Relaxed structures from a DFT study of B on Si's site next to Ga on Si's site in SiC (P63mc)

They can include metastable forms and reference structures, such as a clean host or a free molecule. Learned potentials proposed many of the starting structures, and made any amorphous part.

A periodic cell (BC200GaSi198), relaxed in r2SCAN:
400
Lattice="15.3893 0 0 -7.6947 13.3275 0 0 0 20.1545" pbc="T T T"
Si 9.234 0.002 0.001
Si 12.312 0.001 0.002
Si -1.538 2.666 -0.001
Si 4.616 2.661 -0.001
Si 10.772 2.669 0
Si -3.076 5.337 0
Si 3.079 5.329 -0.001
Si 6.155 5.331 -0.001
Si 9.233 5.339 -0.001
Si -4.615 8.019 0.002
Si 1.54 7.996 0
Si 4.618 7.997 0
Si 7.696 8 0.001
Si -3.115 10.643 0.017
Si -6.133 10.655 0.039
Si -0.012 10.66 0.007
Si 3.076 10.663 0.003
Si 6.162 10.662 0.007
Si -7.694 13.326 0.001
C 2.988 0.029 1.844
C 6.239 0.024 1.849
C 9.251 -0.001 1.89
C 12.312 0 1.891
C -1.54 2.666 1.888
C 1.53 2.671 1.886
C 4.616 2.658 1.889
C 7.705 2.675 1.886
C 10.775 2.671 1.89
C -3.078 5.337 1.888
C 0.002 5.329 1.888
C 3.079 5.33 1.889
C 6.155 5.332 1.889
C 9.243 5.346 1.888
C -4.603 7.992 1.878
C -1.526 7.979 1.884
C 1.543 7.996 1.89
C 4.618 7.996 1.889
C 7.693 8.001 1.889
C -3.225 10.415 1.889
C -6.057 10.606 1.938
C -0.027 10.657 1.895
C 3.076 10.661 1.891
C 6.172 10.659 1.894
C 7.682 13.316 1.89
Si 0.001 1.772 2.521
Si 3.067 1.772 2.518
Si 6.158 1.773 2.52
Si 9.238 1.777 2.521
Si 12.312 1.777 2.521
Si -1.534 4.446 2.524
Si 1.541 4.443 2.522
Si 4.616 4.438 2.521
Si 7.692 4.455 2.525
Si 10.775 4.451 2.523
Si -3.069 7.133 2.529
Si 0.013 7.106 2.524
Si 3.082 7.108 2.521
Si 6.155 7.112 2.522
Si 9.23 7.149 2.532
Si -1.577 9.759 2.54
Si 1.529 9.773 2.523
Si 4.623 9.773 2.521
Si 7.732 9.779 2.529
Si -6.154 12.432 2.522
Si 0.009 12.445 2.518
Si 3.083 12.439 2.521
Si 6.153 12.437 2.521
Ga -3.098 12.461 2.545
B -4.633 9.947 2.591
C -4.622 9.796 4.29
C -0.002 1.777 4.415
C 3.077 1.771 4.414
C 6.156 1.771 4.415
C 9.235 1.777 4.416
C 12.311 1.778 4.416
C -1.539 4.444 4.416
C 1.54 4.44 4.416
C 4.617 4.439 4.416
C 7.695 4.444 4.416
C 10.773 4.446 4.416
C -3.074 7.114 4.414
C 0.003 7.107 4.417
C 3.079 7.106 4.416
C 6.155 7.107 4.416
C 9.231 7.115 4.414
C -1.54 9.771 4.424
C 1.538 9.772 4.417
C 4.616 9.772 4.416
C 7.691 9.772 4.419
C -6.159 12.444 4.415
C 0.002 12.438 4.416
C 3.079 12.439 4.417
C 6.153 12.439 4.417
C -3.081 12.435 4.515
Si 12.311 -0.001 5.04
Si -1.54 2.665 5.039
Si 1.539 2.66 5.04
Si 4.616 2.658 5.038
Si 7.695 2.662 5.039
Si 10.773 2.667 5.039
Si -3.078 5.336 5.039
Si 0.001 5.329 5.041
Si 3.079 5.328 5.04
Si 6.155 5.33 5.04
Si 9.236 5.336 5.038
Si -4.615 8.031 4.996
Si -1.537 7.997 5.044
Si 1.541 7.996 5.041
Si 4.617 7.996 5.04
Si 7.692 8 5.042
Si -6.144 10.656 5.01
Si -3.094 10.652 5.032
Si -0.001 10.662 5.039
Si 3.078 10.662 5.039
Si 6.155 10.661 5.039
Si 1.538 13.326 5.04
Si 7.694 13.325 5.039
Si -4.618 13.317 5.057
Si -1.539 13.316 5.055
C -0.002 0.001 6.929
C 3.069 0.003 6.945
C 6.162 0.002 6.943
C 9.234 0.001 6.93
C 12.311 0.001 6.929
C -1.54 2.666 6.928
C 1.538 2.665 6.929
C 4.616 2.663 6.928
C 7.695 2.666 6.928
C 10.772 2.667 6.928
C -3.078 5.334 6.926
C 0.001 5.33 6.929
C 3.078 5.33 6.929
C 6.155 5.33 6.928
C 9.233 5.334 6.925
C -4.617 8.008 6.902
C -1.538 7.994 6.931
C 1.54 7.996 6.929
C 4.616 7.996 6.929
C 7.693 7.996 6.929
C -3.085 10.648 6.93
C -6.151 10.66 6.912
C -0.001 10.661 6.928
C 3.077 10.662 6.928
C 6.155 10.662 6.928
Si 10.772 6.229 7.546
Si 9.235 8.888 7.549
Si 1.535 0.888 7.566
Si 4.616 0.886 7.563
Si 7.697 0.889 7.565
Si 10.772 0.889 7.559
Si 13.85 0.888 7.559
Si 0 3.553 7.559
Si 3.078 3.552 7.559
Si 6.155 3.552 7.558
Si 9.234 3.556 7.558
Si 12.311 3.556 7.558
Si -1.538 6.219 7.559
Si 1.54 6.219 7.559
Si 4.616 6.219 7.559
Si 7.694 6.221 7.558
Si -3.08 8.882 7.559
Si 0 8.885 7.559
Si 3.078 8.885 7.559
Si 6.155 8.886 7.558
Si -4.618 11.547 7.557
Si -1.543 11.547 7.556
Si 7.698 11.548 7.55
Si 1.538 11.551 7.559
Si 4.617 11.551 7.559
C 10.772 6.223 9.446
C 9.234 8.885 9.449
C 7.696 11.549 9.45
C 1.536 0.89 9.46
C 4.616 0.889 9.458
C 7.697 0.89 9.459
C 10.772 0.889 9.455
C 13.849 0.889 9.454
C 0 3.554 9.455
C 3.077 3.553 9.455
C 6.155 3.554 9.454
C 9.233 3.555 9.453
C 12.311 3.555 9.453
C -1.538 6.219 9.454
C 1.539 6.219 9.455
C 4.616 6.219 9.454
C 7.694 6.22 9.453
C -3.079 8.881 9.455
C 0 8.884 9.455
C 3.078 8.885 9.455
C 6.155 8.885 9.454
C -4.618 11.549 9.455
C -1.541 11.548 9.454
C 1.538 11.551 9.455
C 4.616 11.551 9.454
Si 3.076 -0.001 10.077
Si 6.155 -0.001 10.077
Si 9.234 0 10.079
Si 12.311 0 10.077
Si 15.388 -0.001 10.077
Si -1.54 2.666 10.077
Si 1.538 2.665 10.079
Si 4.616 2.665 10.078
Si 7.695 2.666 10.078
Si 10.772 2.666 10.076
Si -3.079 5.333 10.073
Si 0 5.331 10.077
Si 3.078 5.33 10.077
Si 6.155 5.331 10.077
Si 9.234 5.333 10.073
Si -4.618 7.997 10.075
Si -1.539 7.996 10.077
Si 1.539 7.997 10.077
Si 4.617 7.997 10.077
Si 7.695 7.997 10.074
Si -6.156 10.661 10.075
Si -3.079 10.66 10.076
Si -0.001 10.662 10.077
Si 3.077 10.662 10.078
Si 6.156 10.662 10.075
C 3.077 -0.001 11.967
C 6.156 -0.001 11.967
C 9.234 0 11.968
C 12.311 0 11.967
C 15.388 -0.001 11.967
C -1.54 2.666 11.966
C 1.538 2.666 11.968
C 4.617 2.666 11.968
C 7.694 2.666 11.968
C 10.772 2.666 11.966
C -3.079 5.332 11.964
C 0 5.331 11.966
C 3.078 5.331 11.967
C 6.155 5.331 11.966
C 9.234 5.332 11.964
C -4.618 7.996 11.965
C -1.539 7.996 11.966
C 1.539 7.997 11.967
C 4.617 7.997 11.967
C 7.694 7.997 11.965
C -3.079 10.661 11.966
C 0 10.662 11.967
C 3.078 10.662 11.967
C 6.155 10.662 11.965
C 9.232 10.661 11.965
Si -0.001 1.776 12.597
Si 3.077 1.777 12.597
Si 6.155 1.776 12.598
Si 9.233 1.777 12.597
Si 12.311 1.777 12.596
Si -1.54 4.443 12.595
Si 1.539 4.443 12.596
Si 4.617 4.442 12.597
Si 7.695 4.444 12.595
Si 10.772 4.443 12.595
Si -3.079 7.109 12.594
Si 0 7.108 12.596
Si 3.078 7.108 12.597
Si 6.156 7.108 12.596
Si 9.233 7.109 12.595
Si -4.618 9.774 12.595
Si -1.539 9.774 12.596
Si 1.538 9.774 12.598
Si 4.617 9.774 12.597
Si 7.694 9.774 12.596
Si -6.157 12.439 12.596
Si -3.078 12.439 12.596
Si -0.001 12.439 12.598
Si 3.078 12.439 12.597
Si 6.155 12.438 12.597
C -0.001 1.776 14.493
C 3.077 1.777 14.492
C 6.156 1.776 14.494
C 9.234 1.777 14.492
C 12.311 1.777 14.492
C -1.54 4.443 14.492
C 1.539 4.443 14.491
C 4.617 4.442 14.493
C 7.695 4.444 14.491
C 10.772 4.443 14.491
C -3.078 7.109 14.491
C 0.001 7.108 14.491
C 3.078 7.108 14.493
C 6.155 7.108 14.492
C 9.232 7.108 14.491
C -4.618 9.774 14.491
C -1.539 9.774 14.492
C 1.538 9.774 14.495
C 4.617 9.774 14.494
C 7.694 9.774 14.492
C -6.157 12.439 14.492
C -3.078 12.439 14.492
C 0 12.439 14.494
C 3.078 12.438 14.492
C 6.154 12.438 14.492
Si 3.077 0 15.116
Si 9.234 -0.001 15.115
Si 12.311 -0.001 15.116
Si -1.54 2.665 15.114
Si 1.538 2.666 15.113
Si 4.616 2.665 15.116
Si 7.695 2.666 15.114
Si 10.772 2.666 15.114
Si -3.078 5.332 15.113
Si 0 5.331 15.113
Si 3.078 5.331 15.115
Si 6.155 5.331 15.115
Si 9.233 5.332 15.114
Si -4.618 7.998 15.111
Si -1.538 7.997 15.111
Si 1.539 7.997 15.115
Si 4.617 7.997 15.116
Si 7.694 7.997 15.115
Si -6.157 10.662 15.115
Si -3.079 10.663 15.114
Si -0.002 10.663 15.118
Si 3.077 10.662 15.117
Si 6.156 10.663 15.118
Si -1.54 13.326 15.118
Si 7.693 13.325 15.116
C 3.076 0 17.004
C 9.235 -0.001 17.003
C 12.311 0 17.005
C -1.54 2.666 17.004
C 1.538 2.668 17
C 4.616 2.665 17.005
C 7.695 2.668 17.002
C 10.772 2.666 17.004
C -3.078 5.332 17.004
C 0 5.331 17.003
C 3.078 5.331 17.005
C 6.156 5.331 17.005
C 9.233 5.333 17.005
C -1.536 7.995 17
C 1.539 7.997 17.005
C 4.617 7.997 17.006
C 7.694 7.997 17.005
C 10.77 7.997 17
C -6.156 10.662 17.003
C -3.081 10.661 17.002
C -0.004 10.663 17.01
C 3.077 10.663 17.008
C 6.157 10.663 17.01
C -1.54 13.324 17.009
C 7.692 13.324 17.004
Si 1.533 0.89 17.629
Si 4.615 0.887 17.638
Si 7.698 0.889 17.63
Si 10.773 0.888 17.635
Si 13.85 0.887 17.635
Si 0 3.554 17.633
Si 3.077 3.553 17.634
Si 6.155 3.554 17.635
Si 9.234 3.555 17.633
Si 12.311 3.555 17.633
Si -1.538 6.22 17.631
Si 1.54 6.22 17.635
Si 4.617 6.22 17.635
Si 7.694 6.221 17.635
Si 10.773 6.223 17.632
Si -3.077 8.883 17.623
Si 0.001 8.885 17.635
Si 3.078 8.885 17.636
Si 6.155 8.886 17.637
Si 9.233 8.888 17.636
Si -4.62 11.55 17.636
Si -1.547 11.546 17.646
Si 7.699 11.548 17.646
Si 1.537 11.551 17.638
Si 4.617 11.551 17.639
C 1.527 0.894 19.513
C 4.615 0.887 19.531
C 7.702 0.892 19.516
C 10.774 0.891 19.531
C 13.849 0.888 19.531
C -0.002 3.556 19.528
C 3.077 3.553 19.531
C 6.155 3.554 19.531
C 9.235 3.559 19.53
C 12.311 3.557 19.531
C -1.537 6.219 19.528
C 1.54 6.22 19.531
C 4.617 6.22 19.531
C 7.694 6.222 19.531
C 10.773 6.223 19.533
C -3.076 8.871 19.511
C 0 8.884 19.531
C 3.078 8.886 19.532
C 6.157 8.886 19.533
C 9.235 8.887 19.531
C 7.706 11.544 19.548
C -4.623 11.552 19.527
C 1.533 11.55 19.536
C 4.618 11.55 19.535
C -1.558 11.539 19.551
Si 3.062 0.007 20.147
Si 1.537 2.664 20.149
Si -1.537 7.996 20.15
Si 6.161 0.003 20.152
Si 7.694 2.666 20.15
Si 0.002 5.331 20.152

A periodic cell (BC200GaSi198, charge -1, net moment 1 μB), relaxed in r2SCAN:
400
Lattice="15.3893 0 0 -7.6947 13.3275 0 0 0 20.1545" pbc="T T T"
Si 3.063 0.004 -0.001
Si 6.163 0.003 0.004
Si 9.234 0.003 0.002
Si 12.312 0.001 0.003
Si -1.539 2.667 0
Si 4.616 2.66 0.002
Si 7.697 2.666 -0.001
Si 10.773 2.669 0.001
Si -3.08 5.339 0.004
Si -0.001 5.332 0
Si 3.078 5.329 0.001
Si 6.157 5.331 0.001
Si 9.236 5.34 0.004
Si -4.617 8.02 0.032
Si -1.542 7.998 0.001
Si 1.537 7.997 0.002
Si 4.618 7.997 0.001
Si 7.698 8 0.004
Si -3.109 10.644 0.027
Si -6.135 10.652 0.046
Si -0.012 10.662 0.009
Si 3.076 10.663 0.003
Si 6.163 10.662 0.007
Si -7.693 13.324 0.005
C 2.989 0.034 1.846
C 6.236 0.029 1.852
C 9.251 0 1.89
C 12.313 0 1.891
C -1.54 2.668 1.889
C 1.53 2.674 1.887
C 4.616 2.659 1.89
C 7.704 2.678 1.888
C 10.775 2.672 1.89
C -3.082 5.346 1.891
C 0 5.332 1.889
C 3.078 5.33 1.89
C 6.156 5.332 1.89
C 9.241 5.35 1.891
C -1.532 7.983 1.886
C 1.54 7.996 1.89
C 4.618 7.996 1.89
C 7.693 7.998 1.889
C -4.615 8.071 1.914
C -3.207 10.445 1.89
C -6.062 10.605 1.933
C -0.023 10.66 1.895
C 3.077 10.661 1.891
C 6.17 10.658 1.893
C 7.686 13.315 1.891
Si 0.001 1.769 2.518
Si 3.067 1.767 2.514
Si 6.163 1.77 2.515
Si 9.237 1.778 2.518
Si 12.312 1.778 2.519
Si -1.542 4.45 2.52
Si 1.538 4.443 2.52
Si 4.618 4.437 2.519
Si 7.7 4.455 2.521
Si 10.774 4.453 2.519
Si -3.094 7.145 2.521
Si 0.002 7.108 2.522
Si 3.079 7.109 2.52
Si 6.16 7.111 2.52
Si 9.247 7.15 2.523
B -4.626 9.818 2.539
Si -1.58 9.764 2.531
Si 1.528 9.775 2.521
Si 4.625 9.773 2.52
Si 7.739 9.777 2.52
Si -6.145 12.413 2.514
Ga -3.098 12.439 2.537
Si 0.005 12.448 2.514
Si 3.083 12.44 2.519
Si 6.157 12.436 2.518
C -4.618 9.779 4.299
C -0.001 1.776 4.415
C 3.077 1.771 4.414
C 6.157 1.772 4.415
C 9.235 1.777 4.415
C 12.311 1.777 4.415
C -1.54 4.444 4.415
C 1.539 4.441 4.416
C 4.617 4.44 4.415
C 7.696 4.444 4.416
C 10.773 4.445 4.415
C -3.076 7.111 4.414
C 0.001 7.107 4.417
C 3.078 7.107 4.416
C 6.155 7.107 4.416
C 9.232 7.112 4.414
C -1.54 9.771 4.421
C 1.538 9.773 4.416
C 4.617 9.773 4.416
C 7.694 9.771 4.416
C -6.155 12.44 4.414
C 0.001 12.439 4.415
C 3.079 12.439 4.416
C 6.155 12.438 4.416
C -3.079 12.433 4.518
Si 12.313 -0.001 5.037
Si -1.538 2.665 5.036
Si 1.541 2.659 5.036
Si 4.616 2.657 5.033
Si 7.693 2.663 5.035
Si 10.772 2.668 5.036
Si -3.079 5.339 5.034
Si 0 5.33 5.037
Si 3.079 5.329 5.037
Si 6.156 5.33 5.036
Si 9.235 5.338 5.034
Si -4.616 8.031 4.997
Si -1.542 7.999 5.038
Si 1.538 7.997 5.037
Si 4.618 7.996 5.037
Si 7.697 8 5.035
Si -6.131 10.65 4.998
Si -3.104 10.65 5.021
Si -0.006 10.662 5.034
Si 3.078 10.661 5.036
Si 6.161 10.66 5.034
Si -7.689 13.322 5.033
Si 1.537 13.326 5.036
Si -4.615 13.316 5.05
Si -1.544 13.316 5.05
C 0 0 6.927
C 3.07 0.003 6.944
C 6.163 0.003 6.943
C 9.235 0 6.929
C 12.311 0 6.928
C -1.539 2.666 6.927
C 1.538 2.665 6.928
C 4.617 2.663 6.927
C 7.696 2.665 6.928
C 10.773 2.666 6.927
C -3.078 5.332 6.926
C 0 5.33 6.928
C 3.078 5.33 6.928
C 6.155 5.33 6.928
C 9.233 5.332 6.925
C -4.617 8.003 6.909
C -1.538 7.994 6.93
C 1.539 7.996 6.928
C 4.617 7.996 6.928
C 7.694 7.996 6.927
C -3.084 10.647 6.929
C -6.15 10.658 6.91
C -0.001 10.661 6.927
C 3.078 10.662 6.928
C 6.156 10.661 6.926
Si 10.772 6.228 7.545
Si 9.237 8.888 7.547
Si 7.702 11.547 7.546
Si 1.537 0.887 7.562
Si 4.616 0.885 7.56
Si 7.696 0.888 7.563
Si 10.773 0.888 7.556
Si 13.851 0.887 7.556
Si 0 3.553 7.556
Si 3.078 3.551 7.556
Si 6.155 3.552 7.556
Si 9.233 3.556 7.555
Si 12.311 3.556 7.555
Si -1.539 6.22 7.556
Si 1.539 6.219 7.557
Si 4.617 6.219 7.556
Si 7.695 6.221 7.555
Si -3.082 8.883 7.556
Si -0.002 8.885 7.556
Si 3.078 8.885 7.557
Si 6.157 8.885 7.555
Si -4.617 11.545 7.553
Si -1.546 11.546 7.552
Si 4.618 11.55 7.555
Si 1.537 11.55 7.556
C 10.772 6.222 9.448
C 9.234 8.885 9.449
C 7.696 11.549 9.449
C 1.536 0.89 9.459
C 4.616 0.889 9.457
C 7.697 0.89 9.459
C 10.773 0.889 9.454
C 13.85 0.888 9.453
C 0 3.554 9.454
C 3.078 3.553 9.454
C 6.156 3.553 9.454
C 9.234 3.555 9.453
C 12.311 3.554 9.453
C -1.539 6.219 9.454
C 1.539 6.219 9.454
C 4.617 6.219 9.454
C 7.694 6.219 9.453
C -3.079 8.881 9.456
C 0 8.884 9.454
C 3.078 8.885 9.454
C 6.155 8.885 9.453
C -4.618 11.549 9.454
C -1.541 11.548 9.453
C 1.538 11.551 9.454
C 4.617 11.55 9.453
Si 9.234 0 10.078
Si 12.311 0 10.075
Si -1.539 2.665 10.075
Si 1.538 2.665 10.078
Si 4.617 2.664 10.077
Si 7.695 2.666 10.077
Si 10.772 2.666 10.075
Si -3.079 5.332 10.073
Si -0.001 5.331 10.076
Si 3.078 5.33 10.076
Si 6.156 5.331 10.075
Si 9.234 5.332 10.073
Si -4.618 7.997 10.074
Si -1.54 7.996 10.076
Si 1.538 7.997 10.076
Si 4.617 7.997 10.076
Si 7.696 7.997 10.073
Si -6.155 10.661 10.073
Si -3.079 10.66 10.075
Si -0.002 10.662 10.075
Si 3.078 10.662 10.076
Si 6.157 10.662 10.073
Si -7.695 13.326 10.075
Si -4.618 13.326 10.076
Si -1.539 13.326 10.076
C 3.077 -0.001 11.967
C 6.156 -0.001 11.967
C 9.234 0 11.968
C 12.311 0 11.966
C 15.388 -0.001 11.966
C -1.54 2.666 11.966
C 1.538 2.666 11.967
C 4.617 2.666 11.967
C 7.694 2.666 11.968
C 10.772 2.666 11.966
C -3.079 5.331 11.964
C 0 5.331 11.966
C 3.078 5.331 11.966
C 6.155 5.331 11.966
C 9.234 5.332 11.964
C -4.618 7.996 11.965
C -1.539 7.996 11.967
C 1.539 7.997 11.966
C 4.617 7.997 11.966
C 7.694 7.997 11.965
C -6.157 10.661 11.965
C -3.079 10.661 11.966
C 0 10.662 11.966
C 3.078 10.662 11.967
C 6.156 10.662 11.965
Si -0.001 1.776 12.597
Si 3.078 1.776 12.597
Si 6.155 1.776 12.598
Si 9.233 1.777 12.597
Si 12.311 1.777 12.597
Si -1.54 4.443 12.596
Si 1.539 4.443 12.597
Si 4.617 4.442 12.597
Si 7.695 4.444 12.596
Si 10.772 4.443 12.596
Si -3.079 7.108 12.596
Si 0 7.108 12.596
Si 3.078 7.108 12.597
Si 6.156 7.108 12.596
Si 9.233 7.108 12.596
Si -4.618 9.774 12.596
Si -1.54 9.774 12.597
Si 1.538 9.774 12.598
Si 4.617 9.774 12.597
Si 7.694 9.774 12.596
Si -6.156 12.438 12.597
Si -3.078 12.438 12.597
Si -0.001 12.439 12.598
Si 3.078 12.439 12.597
Si 6.155 12.438 12.597
C -0.001 1.776 14.492
C 3.077 1.777 14.492
C 6.156 1.776 14.494
C 9.234 1.777 14.492
C 12.311 1.777 14.492
C -1.54 4.443 14.492
C 1.538 4.444 14.491
C 4.617 4.443 14.493
C 7.695 4.444 14.492
C 10.772 4.443 14.492
C -3.079 7.109 14.491
C 0 7.108 14.491
C 3.078 7.109 14.493
C 6.155 7.109 14.492
C 9.232 7.108 14.491
C -4.618 9.774 14.492
C -1.54 9.774 14.492
C 1.538 9.774 14.494
C 4.617 9.774 14.494
C 7.694 9.774 14.492
C -6.157 12.439 14.492
C -3.078 12.439 14.492
C 0 12.439 14.493
C 3.078 12.439 14.492
C 6.154 12.438 14.492
Si 3.077 -0.001 15.118
Si 9.234 -0.001 15.116
Si 12.311 -0.001 15.117
Si -1.54 2.666 15.116
Si 1.538 2.666 15.115
Si 4.616 2.665 15.117
Si 7.694 2.667 15.116
Si 10.772 2.666 15.117
Si -3.079 5.333 15.117
Si 0 5.332 15.116
Si 3.078 5.331 15.117
Si 6.156 5.332 15.117
Si 9.234 5.333 15.118
Si -4.619 7.997 15.116
Si -1.539 7.997 15.115
Si 1.538 7.997 15.117
Si 4.617 7.997 15.117
Si 7.694 7.997 15.118
Si -6.157 10.662 15.118
Si -3.079 10.663 15.118
Si -0.002 10.663 15.12
Si 3.077 10.662 15.118
Si 6.156 10.662 15.12
Si -1.54 13.326 15.12
Si 7.693 13.325 15.117
C 3.076 0 17.004
C 9.235 -0.001 17.002
C 12.311 0 17.005
C -1.54 2.666 17.005
C 1.538 2.668 17
C 4.616 2.665 17.005
C 7.695 2.668 17.002
C 10.772 2.667 17.005
C -3.08 5.333 17.006
C -0.001 5.332 17.004
C 3.077 5.331 17.005
C 6.156 5.332 17.005
C 9.234 5.334 17.007
C -1.538 7.996 17.002
C 1.538 7.997 17.005
C 4.616 7.997 17.006
C 7.695 7.997 17.006
C 10.77 7.998 17.001
C -6.156 10.661 17.004
C -3.081 10.661 17.004
C -0.004 10.663 17.009
C 3.077 10.663 17.007
C 6.157 10.663 17.009
C -1.539 13.325 17.008
C 7.692 13.324 17.004
Si 1.534 0.89 17.632
Si 4.615 0.887 17.641
Si 7.697 0.89 17.633
Si 10.773 0.889 17.637
Si 13.85 0.888 17.638
Si -0.001 3.555 17.635
Si 3.077 3.553 17.637
Si 6.155 3.554 17.637
Si 9.234 3.557 17.637
Si 12.311 3.556 17.637
Si -1.54 6.221 17.636
Si 1.539 6.22 17.637
Si 4.617 6.22 17.637
Si 7.695 6.221 17.638
Si 10.772 6.227 17.643
Si -3.08 8.883 17.633
Si -0.001 8.886 17.638
Si 3.077 8.886 17.638
Si 6.156 8.886 17.639
Si 9.234 8.888 17.643
Si -4.62 11.549 17.643
Si -1.547 11.547 17.65
Si 7.7 11.548 17.648
Si 1.536 11.551 17.64
Si 4.617 11.55 17.64
C 1.528 0.895 19.514
C 4.615 0.887 19.531
C 7.703 0.893 19.517
C 10.774 0.89 19.531
C 13.849 0.889 19.531
C -0.002 3.557 19.529
C 3.077 3.554 19.531
C 6.155 3.554 19.531
C 9.236 3.56 19.531
C 12.311 3.558 19.532
C -1.539 6.22 19.53
C 1.539 6.22 19.531
C 4.616 6.22 19.532
C 7.694 6.221 19.532
C 10.772 6.231 19.54
C -3.079 8.873 19.517
C -0.001 8.885 19.532
C 3.077 8.885 19.532
C 6.156 8.885 19.532
C 9.234 8.886 19.532
C -1.555 11.543 19.549
C 7.705 11.545 19.546
C -4.622 11.551 19.529
C 1.534 11.55 19.535
C 4.618 11.55 19.535
Si 1.536 2.664 20.152
